According to PBE0-D3(BJ)//ωB97X-D3(BJ), the gas-phase dissociative electron attachment e⁻ + Mo(NtBu)2(NH2) → Mo(NtBu)2 + NH2⁻ (remark: not checked against measurements; a ground state's spin is unsure) has a thermodynamic threshold (T = 0 K) of 3.44 eV. At the rev-vdW-DF2 level, an ordered monolayer of the phosphonic acid C12H11O3P (R-PO(OH)2 → RPO3H* + ½ H2, R = biphenyl-4-yl) on bare (100) surface of TiN (3.74 molecules per square nanometre, with 1 in the computational cell) (remark: this kind of calculation missed its lab check; such tilts were far too large) shows a chain tilt with respect to the substrate normal of 35 °. According to rev-vdW-DF2, *CHC(O)O → *CHCO + *O over Cu(111) has a d(C–O) at the transition state for the bond being cleaved of 2.00 Å, a magnitude of the TS imaginary frequency with the slab atoms held fixed of 298 cm^-1, a Q_ads^TS (Bader, net) of -1.26 e and a zero-point vibrational energy correction to the forward reaction barrier of -0.04 eV. According to detailed balance with unit sticking on optB88-vdW//rev-vdW-DF2, Al(dmap)I2 adsorbed on Al-terminated θ-CuAl2(001) (dmap: 1-dimethylamino-2-propoxide) (remark: the same calculation in rev-vdW-DF2 missed its lab check on binding energies; some starts fell apart, so it may be short-lived) has a log10 of the desorption rate constant in s⁻¹ at 200 °C of -5.0, a log10 of the desorption rate constant in s⁻¹ at 300 °C of -1.0 and a log10 of the desorption rate constant in s⁻¹ at 400 °C of 1.8.